Simulation summary

An H atom (neighbours Ga at 1.71 Å (which has 4 O), Zn at 1.82 Å (4 O), Zn at 1.89 Å (4 O); nearest O at 2.52 and 2.56 Å) at an O vacancy holding one H (charge +1; as H on metal; the missing O was bonded to 1 In, 1 Ga and 2 Zn; nearest metals Zn at 1.7 Å, Zn at 1.8 Å, Ga at 2.1 Å, In at 3.0 Å and Zn at 3.2 Å) in melt-quenched amorphous InGaZnO4 (quench rate 3 K/ps) was studied in r²SCAN (remark: such values missed their lab check, which had only other elements; a learned potential made the glass; includes a lasting rearrangement of the glass), where its quadrupole coupling C_Q of ²H equals 0.055 MHz and its field-gradient asymmetry η equals 0.65.